Simulation summary

TASK predicts that N_O-H complex near the a-HfO<sub>2</sub>/a-In<sub>2</sub>O<sub>3</sub> interface (5.5 Å into the amorphous In2O3 from interface 1) (remark: one site in one model; one charge is only metastable; the glass itself may hold the carrier; the passivant doesn't stay bonded at the defect; a nearby site is lower; a lower state of another sort isn't counted; includes a wider rearrangement of the stack; an unsure charge correction; the same calculation in HSE06 missed its lab check) has a (+5/+4) charge transition level above the a-In<sub>2</sub>O<sub>3</sub> VBM of 2.41 eV.